{"formula": "BiRhTe", "sg": "Pca21", "xc": "HSE06 hybrid DFT", "calculated Eg^dir [eV]": 0.37}